DFT results

ordered Ba0.5Sr0.5Cl2 (P4/mmm), +1.6% biaxial strain in the (110) plane
functional: r2SCAN meta-GGA
calculated band gap: 5.54 eV

Co7Ir (P4/mmm)
functional: DFT (PBEsol)
volume: 11.1 Å³ per atom

TiPtO4 (P2/m)
functional: rev-vdW-DF2
volume: 10.8 Å³ per atom

K2AsGeH (P21/m), on the lattice of Rb2AsGeH
functional: HSE06 hybrid DFT
calculated band gap: 0.90 eV

MnP-type MoAs
functional: r2SCAN meta-GGA
remark: doubtful: two programs disagree under PBEsol
extinction coefficient at 589 nm: 2.447

Pb2Bi2S5 (P-3m1), P-3m1 order with 29% unlike pairs
functional: PBE0
calculated band gap: 1.81 eV

ordered NiSi0.5Ge0.5 (Fm-3m), at 8 GPa
functional: r2SCAN meta-GGA
volume: 11.3 Å³ per atom

PbC2O4 (C2/c), on the lattice of SnC2O4
functional: HSE06+BSE
binding energy of the lowest direct exciton: 1.916 eV

Cu2ZnGeS4 (Ama2)
functional: DFT (PBEsol)
energy of formation: -0.48 eV per atom

MgLa2O4 (Cmce), on the lattice of MgIn2O4
functional: LAK
calculated smallest direct gap: 3.565 eV

VCo2Pb (Fm-3m)
functional: DFT (PBEsol)
elastic Debye temperature: 298.3 K

MgCo2Sn (P4/mmm)
functional: DFT (PBEsol)
lowest optical phonon at the zone centre (negative if imaginary): 138.3 cm⁻¹

Ge2SnSe2Te2 (C2/m)
functional: PET-OMat-S (machine-learned potential)
remark: doubtful: it includes the strain energy of another functional's geometry
energy of formation: -0.08 eV per atom

MnNi6Al (P4/mmm)
functional: MS1
density of states within about 0.2 eV of the Fermi level: 0.431 states/eV per atom
spin polarisation near the Fermi level: -3.69 %
largest spin moment on one atom: 3.605 μB

Ga4AlAsP4 (Imm2)
functional: r2SCAN meta-GGA
volume: 20.8 Å³ per atom

ordered In0.5Al0.5Cl3 (C2)
functional: r²SCAN+D3(BJ)
shear modulus (Hill average): 10.96 GPa
Young's modulus (Hill average): 27.81 GPa
Poisson's ratio (Hill average): 0.269